Simulation summary

1. BaHCl3 (P21/c): r²SCAN+rVV10 computed smallest direct band-gap energy Eg,dir 6.06 eV
2. ThTl4Po4 (C2/m): r²SCAN+rVV10 E_above_hull 16 meV per atom, cohesion energy 3.37 eV atom⁻¹, calculated density 9.16 g/cc, formation energy per atom including spin-orbit coupling -0.429 eV atom⁻¹